Simulation summary

* gaseous RuCpMe, name: (cyclopentadienyl)(methyl)ruthenium: binary-encounter-Bethe (BEB) theory on Hartree-Fock orbitals with an ωB97M-V threshold (remark: not checked against measurements; Hartree-Fock's electronic state may differ from DFT's) Maxwellian-averaged ionization rate coefficient at an electron temperature of 2 eV 1.1e-15 m³/s, Maxwellian-averaged ionization rate coefficient at an electron temperature of 3 eV 6.5e-15 m³/s, Maxwellian-averaged ionization rate coefficient at an electron temperature of 5 eV 3.4e-14 m³/s, Maxwellian-averaged ionization rate coefficient at an electron temperature of 10 eV 1.5e-13 m³/s
* W(110) (clean surface), reaction HfCp(NMe2)3 → C11H22HfN3* + H* (by C-H scission; HfCp(NMe2)3 = (cyclopentadienyl)tris(dimethylamido)hafnium) at a full inhibitor layer of CF3COOH (bound by CF3COOH → C2OF3* + O* + ½ H2; 3.4 per nm²), less one molecule per cell,, 1.48 nm² surface unit cell: rev-vdW-DF2//r2SCAN+rVV10 (remark: not checked against measurements) ΔE‡ relative to the separated reactants -1.25 eV, activation barrier from the adsorbed state -0.03 eV, TS energy on the inhibited surface relative to that on the uninhibited surface, each at its best site 1.42 eV
* diamond cubic Si (Fd-3m), Al on Si's site next to Au on Si's site, net spin 2 μB at charge 0 and 1 μB at charge -1: HISS (remark: the spin is unsure; such values missed their lab check) energy released on relaxing charge state 0 from the equilibrium geometry of charge state -1 to its own 0.17 eV, S_HR in charge state 0, from the geometry of charge state -1 10, effective vibrational energy ħΩ of the charge 0 state along the 0/-1 configuration coordinate 16 meV, energy released on relaxing charge state -1 from the equilibrium geometry of charge state 0 to its own 0.16 eV, S_HR in charge state -1, from the geometry of charge state 0 10, effective vibrational energy ħΩ of the charge -1 state along the 0/-1 configuration coordinate 16 meV
* niobium (#229), Nb-site V at the energy barrier top for 1/2[11̄1] shear on (110): RPBE on r2SCAN geometries (remark: not checked against measurements; this method finds another magnetic state) segregation energy at the site closest to the fault plane (negative = bound) -0.025 eV, ΔE_seg (most favorable site near the fault, negative = segregation favored) -0.018 eV